At the HSE06 level, a Ru substitutional on Hf (RuHf) in baddeleyite-type hafnium(IV) oxide (net spin 2 μB at charge +2 and 3 μB at charge +1) (remark: a lower electronic state was found; such energies were too low in their lab check) shows a vertical transition energy for radiative electron capture, initial charge state +2 of 3.77 eV. According to RPBE, a 6-atom Cu cluster on Al(111) (lowest form found, unreacted with the surface) (remark: the same calculation in r2SCAN+rVV10 missed its lab check) has a cluster binding energy per atom vs. separated adatoms on the surface (positive = bound) of 0.39 eV, an E_detach (one atom to an isolated adatom) of 0.53 eV, an excess energy per atom relative to the bulk metal of 0.20 eV, an energy released per atom on forming the adsorbed cluster from free gas-phase atoms (positive if exothermic) of 2.84 eV, an E_frag (4 + 2 atoms, fragments adsorbed) of 0.71 eV and an E_frag (3 + 3 atoms, fragments adsorbed) of 0.59 eV. According to ωB97M-V//ωB97X-D3(BJ), the gas-phase dissociative ionization e⁻ + Sr(C5Me5)2 → Sr(C5Me5)⁺ + C5Me5 + 2 e⁻ (remark: not checked against measurements) has a thermochemical reaction threshold ΔE(0 K) of 8.04 eV. According to scalar-relativistic ωB97M-V, the isolated neutral Cl–Os diatomic system (lowest electronic state found, spin-unrestricted) (remark: unlike r2SCAN's) has a number of unpaired electrons (n_α − n_β) at r = 0.9 Å of 1. At the r2SCAN ΔSCF on r2SCAN+rVV10 geometries level, an N atom (bonded to 2 C and Ta, and to Ti of the surface; one of 3 alike) of intact adsorbed Ta(NMe2)5 on bare TiN(100) (coverage 0.86 per nm²) (remark: not checked against measurements) shows a core-level N 1s binding-energy shift (relative to N bonded to 2 C and Ta in gaseous Ta(NMe2)5, 1.44, 1.45 and 2.03 Å from its heavy neighbours, after adding the adsorbate-free surface's work function) of -1.10 eV, an initial-state part of the N 1s shift (relative to N bonded to 2 C and Ta in gaseous Ta(NMe2)5, 1.44, 1.45 and 2.03 Å from its heavy neighbours, after adding the adsorbate-free surface's work function) of 0.74 eV and a final-state (screening) part of the N 1s shift (relative to N bonded to 2 C and Ta in gaseous Ta(NMe2)5, 1.44, 1.45 and 2.03 Å from its heavy neighbours, after adding the adsorbate-free surface's work function) of -1.84 eV. According to LAK + Boltzmann transport with a constant mean free path, La₂Zn₁₇ (#166) (r2SCAN structure) (remark: not checked against measurements) has an orbital magnetoresistance with the field perpendicular to the current (three-axis average, field × mean free path = 100 T nm) of 4.2 %, an orbital magnetoresistance with the field perpendicular to the current (three-axis average, field × mean free path = 1000 T nm) of 100 %, an ordinary (orbital) longitudinal magnetoresistance averaged over three axes at a field–mean-free-path product of 100 T nm of 2.2 % and an ordinary (orbital) longitudinal magnetoresistance averaged over three axes at a field–mean-free-path product of 1000 T nm of 28 %. At the r2SCAN+rVV10 level, one NO molecule in OSG network (SiCOH) of composition Si₂₇C₁₈O₄₅H₅₄ with 1.5 silicon atoms per CH3 group (at one cell's bottleneck, centred 1.58 Å from the nearest atom of the undisturbed glass, closest contact O to H 2.47 Å, at the transition state) (remark: the glass is a bond-switching model; the search can miss sites where the gas takes an electron or reacts) shows an atoms-in-molecules (AIM) net molecular charge of -0.02 e, an integrated spin density on the molecule divided by the free-molecule value of 0.97, an intramolecular bond distance of 1.165 Å, a Δr_max of the host atoms of 1.43 Å and a distortion energy of the glass matrix of 0.19 eV. At the r2SCAN+rVV10 on rescaled rev-vdW-DF2 geometries level, Co/Si-terminated CoSi(100) with one Co atom 3.0 Å below the surface replaced by Ni (remark: the same calculation in rev-vdW-DF2 missed its lab check on pure metals; the slab may have a lower magnetic state) shows an energy of segregation from the corresponding site 4.3 Å deep to this site (negative if favorable) of -0.04 eV. According to scalar-relativistic r2SCAN, the isolated neutral Te–Hf diatomic system (lowest electronic state found, the interaction energy over the bare nuclei's repulsion) (remark: not checked against measurements) has an interatomic screening function at 0.4 Å separation of 0.0608, an interatomic screening function at 0.45 Å separation of 0.0471, an interatomic screening function at 0.5 Å separation of 0.0372, an interatomic screening function at 0.6 Å separation of 0.0242, an interatomic screening function at 0.7 Å separation of 0.0161 and an interatomic screening function at 0.8 Å separation of 0.0109. According to ωB97M-V/SMD//B3LYP-D4, the second transition state of water attack on the GeO₂ model cluster Ge(OGeH₃)(OH)₂-OGeH₃ in aqueous solution (Ge–O cleavage pathway) (3 further explicit waters, in pure water, associative path; at this point: 2 H transfers) has a WBI(Ge–O_leaving) of 0.61, a charge of the central Ge in Knizia's intrinsic atomic orbital scheme of 1.70 e and a leaving O atom charge (IAO) of -0.97 e. At the r2SCAN level, H impurity at the bcc Mo Σ9 (114)[11̄0] symmetric tilt GB (interstitial, 1.19 solute atoms per nm²) shows a minimum H-Mo distance of 2.04 Å, a Bader charge of the H solute of -0.45 e and an increase in normal expansion over the pure, solute-free grain boundary of 0.02 Å. At the PBEsol on HSE06 geometries level, a Se substitutional on O (SeO) in wurtzite zinc monoxide (charge +1, spin 1/2, about C1 symmetry, nucleus: O with 4 Zn at 1.92 to 2.00 Å, 3.28 Å from the atom with the most spin) shows a ¹⁷O quadrupole coupling constant of -1.39 MHz and an integrated spin magnetization in the atom's Voronoi volume of 0.017 electrons. At the transition-state theory on HSE06-D3(BJ)//r2SCAN+rVV10 level, the reaction [C7H5O2]* + MoO2Cl2 → Cl* + [C7H5O2]MoO2Cl at a full inhibitor layer of benzoic acid (bound by PhCOOH + NH2* → C7H5O2* + NH3; 4.3 per nm²), less one molecule per cell, on a-Si₃N₄ with an areal density of 4.3 per nm² for NH₂ and 4.3 per nm² for NH (1.16 nm² cell, gas at 10 Pa) (remark: not checked against measurements; from a constrained structure, not a true saddle; its edge-sharing tetrahedra may be unusually reactive; one patch of a glass that a learned potential made; the slab has a lower form; the true top may be higher; with estimated vibrations) shows a common logarithm of the net per-site reaction rate in s⁻¹ at 250 °C, competition from other reactions ignored of -7.5, a common logarithm of the net per-site reaction rate in s⁻¹ at 400 °C, competition from other reactions ignored of -5.9 and a common logarithm of the net per-site reaction rate in s⁻¹ at 550 °C, competition from other reactions ignored of -4.9. At the HSE06 on r2SCAN+rVV10 geometries level, an NbOI2-type monolayer of NbOBr2 (at -2% strain along the metal-oxygen chain axis with the other axis held, relaxed from a polar start) (remark: not checked against measurements; it has no polar well) shows a calculated electronic band gap of 1.76 eV. According to r2SCAN+rVV10, the reaction Hf(OiPr)4 → Hf(OiPr)3* + OiPr* (Hf(OiPr)4 = tetraisopropoxohafnium) on bare Ru(0001) slab (1.57 nm² cell) (remark: the saddle may be that of another motion) has an atoms-in-molecules (AIM) charge of the reacting Hf atom at the transition state of 2.29 e and an atoms-in-molecules (AIM) charge of the reacting O atom at the transition state of -1.09 e. According to HSE06-D3(BJ)//r2SCAN+rVV10, the reaction [C4H12NSi]* + Mo(cht)(CO)3 → [C4H12NSi]Mo(cht)(CO)2* + CO (Mo(cht)(CO)3 = tricarbonyl(cycloheptatriene)molybdenum) at a full inhibitor layer of bis(dimethylamino)dimethylsilane (bound by SiMe2(NMe2)2 + H* → SiC4H12N* + C2H7N; 1.8 per nm²), less one molecule per cell, on amorphous Al₂O₃ surface bearing 7.2 OH groups per nm² (1.11 nm² cell) (remark: not checked against measurements; one patch of a glass that a learned potential made; the slab has a lower form) has a reaction energy from the separated reactants to the separated products of 0.58 eV. At the r2SCAN level, a Zn atom (bonded to 4 O at 1.93 to 2.07 Å) in amorphous mixed oxide of indium, gallium and zinc in the atomic proportions 2:1:1 (defect-free, quenched sample 6) (remark: such values missed their lab check; a learned potential made the glass) shows a ⁶⁷Zn quadrupole coupling C_Q (eQV_zz/h) of -15.8 MHz and a quadrupole asymmetry parameter η of 0.89. At the LDA level, polar orthorhombic (Pca21) HfO2 with La on 3.12% of the cation sites and Ta on 3.12% of the cation sites (stress-free, one quasi-random Hf30LaTaO64 cell, single domain, axis 1 the long one and 3 along the polarization as counted from fluorite) (remark: not checked against measurements) shows an elastic stiffness C44 of 94 GPa, an elastic stiffness C55 of 98 GPa and an elastic stiffness C66 of 138 GPa. According to r2SCAN+rVV10, the clean GaN(101̄0) surface with an adsorbed W_5 cluster (lowest form found, unreacted with the surface) (remark: this method missed its lab check; a larger cell may hold a lower, longer shape; rests on an intact structure that is metastable against reacting with the surface; the program warned about an electronic state) has a cluster binding energy per atom vs. separated adatoms on the surface (positive = bound) of 1.45 eV, an E_detach (one atom to an isolated adatom) of 2.07 eV, an excess energy per atom relative to the bulk metal of 2.70 eV, an energy released per atom on forming the adsorbed cluster from free gas-phase atoms (positive if exothermic) of 5.65 eV and an E_frag (3 + 2 atoms, fragments adsorbed) of 2.73 eV. At the ωB97X-D3(BJ) level, gaseous AsEt⁺ (doublet, cation of: ethylarsenic) shows an E_ZPE of 1.720 eV, a minimum harmonic frequency ω_min of 159 1/cm and a highest harmonic frequency of 3174 1/cm. According to LDA, wurtzite-structure GaN containing 16.7 at.% calcium and 16.7 at.% titanium relative to total cations ((0001) film at -2% biaxial strain, one quasi-random Ga32Ca8Ti8N48 cell) (remark: not checked against measurements) has a square of the thickness-mode electromechanical coupling factor k_t of 2.0 %. According to PBE0-D3(BJ)//ωB97X-D3(BJ), the gas-phase dissociation MoO2Cl(OiPr) → MoO2Cl + OiPr (remark: not checked against measurements) has a dissociation energy at 0 K of 4.21 eV. According to r2SCAN, substitutional V solute on the Ir site at a coherent (111) twin boundary in iridium (#225) (remark: this method missed its lab check; the reference site may not be converged) has a change in fault energy per 1% of sites, estimated for a dilute random solid solution of -9.9 mJ/m². At the ωB97X-D3(BJ) level, gaseous Zn(EtCp)2 (name: bis(ethylcyclopentadienyl)zinc) shows an E_ZPE of 7.652 eV. At the transition-state theory on HSE06-D3(BJ)//r2SCAN+rVV10 level, the reaction [CO2]H* + RuO4 → [CO2]ORuO2(OH)* at a full inhibitor layer of HCOOH (bound by HCOOH + OH* → CHO2* + H2O; 1.4 per nm²) on methylated amorphous SiO2 (a model of SiOCH), with 2.8 Si-CH3 and 1.4 OH per nm² (1.45 nm² cell, gas at 10 Pa) (remark: not checked against measurements; one patch of a glass that a learned potential made; the slab may have a lower form; with estimated vibrations) shows an Arrhenius activation energy of the reaction from the adsorbed state at 250 °C of 0.79 eV, a log10 of the surface reaction rate constant relative to the adsorbed state, k in s⁻¹, T = 250 °C of 4.3, a log10(k_rev/s⁻¹) at 250 °C of -15.2 and a log10 of the reaction probability at 250 °C of -6.4. At the HSE06 on r2SCAN+rVV10 geometries level, Hf₀.₅Zr₀.₅O₂ in the tetragonal P42/nmc phase with 3.12% lanthanum and 3.12% tantalum substitution on the cation sublattice (stress-free, one quasi-random Hf15Zr15LaTaO64 cell) (remark: not checked against measurements) shows an energy of the highest filled state with respect to the polar Pca2_1 phase's, with the anions as the alignment reference of -0.15 eV and a ΔE_CBM vs polar Pca21 phase (anion alignment) of 0.12 eV. According to scalar-relativistic Hartree-Fock, the isolated neutral C–Hf diatomic system (lowest electronic state found, spin-unrestricted) (remark: unlike r2SCAN's) has a number of unpaired electrons (n_α − n_β) at r = 0.25 Å of 2, a number of unpaired electrons (n_α − n_β) at r = 0.3 Å of 2, a number of unpaired electrons (n_α − n_β) at r = 0.35 Å of 2, a number of unpaired electrons (n_α − n_β) at r = 0.6 Å of 2 and a number of unpaired electrons (n_α − n_β) at r = 1.2 Å of 2. At the PBE0-D3(BJ) on r2SCAN+rVV10 geometries level, the reaction Si-O + HF → Si-F + H-O of one molecule with one Si-O bond in a-MgSiO₃ (at the bond with the lowest transition state found) (remark: barely checked against measurements; a learned potential made the glass; probably about 0.2 eV too low, to judge by coupled cluster on molecules; the search is unsure in glasses with a metal; the molecule may have easier ways to react; the attacked bond doesn't fully break; includes the molecule's move from another atom, where it may react more easily) shows a reaction barrier measured from the molecule's most stable state beside the bond of 0.77 eV. At the ωB97M-V/SMD//B3LYP-D4 level, acid hydrolysis of the Si-O bond in Si(OH)₃-OB(OH)₂ (a borosilicate glass cluster model) with H₃O⁺ in aqueous solution (3 further explicit waters, etchant at 1 mol/L, associative path) (remark: this method missed its lab check; probably too high, as the hydronium must stay beside the bond) shows a gas-phase electronic term ΔE‡_gas of the Gibbs energy of activation at 25 °C of -40.7 kJ mol⁻¹, a continuum solvation contribution to the Gibbs energy of activation at 25 °C of 50.5 kJ mol⁻¹, a vibrational zero-point term in the activation Gibbs energy at T = 25 °C of 10.6 kJ mol⁻¹, a ΔH‡_thermal (25 °C, excl. ZPE) of -7.1 kJ mol⁻¹ and an entropic contribution (−TΔS‡) to the Gibbs free energy of activation at 25 °C of 69.2 kJ mol⁻¹. According to HSE06 on r2SCAN geometries, an O atom (bonded to 1 Ga and 2 Zn; to 1 In, 1 Ga and 2 Zn without the defect; 3.94 Å from the defect) at an O vacancy (charge +2; the missing O was bonded to 1 In and 3 Zn; nearest metals Zn at 2.2 Å, In at 2.4 Å, Zn at 2.8 Å, Ga at 3.0 Å and Zn at 3.0 Å) in amorphous mixed oxide of indium, gallium and zinc in the atomic proportions 1:3:6 (remark: such values missed their lab check; a learned potential made the glass) has an electric quadrupole coupling constant C_Q of the O-17 nucleus of 3.28 MHz. At the r2SCAN-D4/SMD//B3LYP-D4 level, the breaking of the silicon-hydrogen bond in Si(GeH₃)F₂-H (a molecular model of SiGe) by the F⁻ ion in water (3 further explicit waters, etchant at 1 mol/L, an alternative to the lowest path found, associative path) (remark: this method missed its lab check; rough, as a constrained structure stands in for a saddle) shows a Gibbs energy of activation at 25 °C taken as the largest increase from the reactants or any preceding minimum of 71.3 kJ mol⁻¹. At the r2SCAN-D4/SMD//B3LYP-D4 level, the reaction CH₃C(O)OOH + SiHF(OH)₂ → CH₃COOH + SiF(OH)₃ in aqueous solution (undissociated molecules at 1 mol/L in pure water, no explicit solvent) (remark: checked against only a few measurements) shows a reaction Gibbs energy Δ_rG at 25 °C of -437.4 kJ mol⁻¹.